DFT results

Task: estimate the LAK on r2SCAN geometries result for an O atom (bonded to 1 Ga and 2 Zn; 2.67 Å from the defect) at interstitial H (charge -1; as H on metal; nearest metals Zn at 1.6 Å, Ga at 2.4 Å, Zn at 2.8 Å, Zn at 2.9 Å and Zn at 3.0 Å) in amorphous In-Ga-Zn oxide (In:Ga:Zn = 1:3:6) (remark: such values missed their lab check; a learned potential made the glass; usually not the lowest form at this charge).
Answer: ¹⁷O C_Q 4.21 MHz

Task: estimate the HISS result for an N dangling bond (backed by two Al and one Ga) near the interface of Si3N4 on the polar faces of Al0.25Ga0.75N (1.0 Å into the Al0.25Ga0.75N from interface 2, the N face, (000-1), of Al0.25Ga0.75N against Si3N4, Fermi level at the VBM of Al0.25Ga0.75N, against H2 molecules) (remark: one site in one model; not checked against measurements).
Answer: defect formation energy with the hydrogen-passivated site as the starting structure, charge 0 2.60 eV and defect formation energy with the hydrogen-passivated site as the starting structure, charge -1 4.50 eV